Calculated properties

## gas-phase dissociative electron attachment e⁻ + PdCpF → PdF + Cp⁻
CCSD(T)//ωB97X-D3(BJ) results
remark: not checked against measurements; a ground state's spin is unsure
thermochemical onset at 0 K: 0.64 eV

## gas-phase dissociative ionization e⁻ + SbCl3(NMe3) → SbCl3 + NMe3⁺ + 2 e⁻
r2SCAN-D4//ωB97X-D3(BJ) results
remark: not checked against measurements
thermochemical onset at 0 K: 8.09 eV

## gas-phase dissociative ionization e⁻ + Sc(NH2)(OiPr)2 → Sc(OiPr)2 + NH2⁺ + 2 e⁻
B2GP-PLYP-D3(BJ)//ωB97X-D3(BJ) results
remark: not checked against measurements
thermochemical onset at 0 K: 15.30 eV

## the gas-phase dissociative ionization e⁻ + InCl3(NHMe2) → InCl2(NHMe2)⁺ + Cl + 2 e⁻
CCSD(T)//ωB97X-D3(BJ) results
remark: not checked against measurements
thermochemical onset at 0 K: 10.84 eV

## the gas-phase dissociative ionization e⁻ + Ru(NMe2)3 → Ru(NMe2)2 + NMe2⁺ (rearranged) + 2 e⁻
ωB97M-V//ωB97X-D3(BJ) results
remark: not checked against measurements
thermochemical onset at 0 K: 8.71 eV

## the gas-phase ion-pair formation e⁻ + As(NH2)(OtBu)2 → As(OtBu)2⁺ + NH2⁻ + e⁻
r2SCAN-D4//ωB97X-D3(BJ) results
remark: not checked against measurements
thermochemical onset at 0 K: 8.71 eV

## gas-phase dissociative electron attachment e⁻ + TaF5(NCMe) → TaF4(NCMe)⁻ (rearranged) + F, NCMe: acetonitrile
PBE0-D3(BJ)//ωB97X-D3(BJ) results
remark: not checked against measurements
thermochemical onset at 0 K: 3.11 eV

## gas-phase ion-pair formation e⁻ + LaH(OEt)2 → LaH(OEt)⁺ + OEt⁻ + e⁻
r2SCAN-D4//ωB97X-D3(BJ) results
remark: not checked against measurements
thermochemical onset at 0 K: 8.13 eV

## gas-phase dissociative ionization e⁻ + SnCl2(OMe2) → SnCl2 + Me2O⁺ + 2 e⁻
CCSD(T)//ωB97X-D3(BJ) results
remark: not checked against measurements
thermochemical onset at 0 K: 10.70 eV

## gas-phase dissociative ionization e⁻ + CoCp(chd) → CoCp⁺ + chd + 2 e⁻, chd: 1,3-cyclohexadiene
r2SCAN-D4//ωB97X-D3(BJ) results
remark: not checked against measurements; the double hybrid and the other functionals disagree
thermochemical onset at 0 K: 9.94 eV

## gas-phase dissociative electron attachment e⁻ + V(SMe)4 → V(SMe)3 + SMe⁻
PBE0-D3(BJ)//ωB97X-D3(BJ) results
remark: not checked against measurements
thermochemical onset at 0 K: 0.90 eV

## gas-phase dissociative electron attachment e⁻ + SbMe2(NHtBu) → SbMe(NHtBu)⁻ + CH3
CCSD(T)//ωB97X-D3(BJ) results
remark: not checked against measurements
thermochemical onset at 0 K: 1.45 eV

## dissociative ionization of the gas-phase pyridine adduct TiCl4·py by electron impact into TiCl3·py⁺, neutral Cl and 2 electrons, py: pyridine
r2SCAN-D4//ωB97X-D3(BJ) results
remark: not checked against measurements
thermochemical onset at 0 K: 9.96 eV

## gas-phase dissociative ionization e⁻ + Zr(SiH3)(NMe2)3 → Zr(NMe2)3⁺ + SiH3 + 2 e⁻
ωB97M-V//ωB97X-D3(BJ) results
remark: not checked against measurements
thermochemical onset at 0 K: 8.09 eV

## gas-phase dissociative electron attachment e⁻ + PdCpH → PdCp + H⁻
B2GP-PLYP-D3(BJ)//ωB97X-D3(BJ) results
remark: not checked against measurements; a structure keeps a stray imaginary mode
thermochemical onset at 0 K: 2.05 eV

## fragmentation of an isolated FeBr2(CO)2 molecule into FeBr2(CO)⁻ and CO upon electron attachment
CCSD(T)//ωB97X-D3(BJ) results
remark: not checked against measurements; spin-contaminated
thermochemical onset at 0 K: -1.99 eV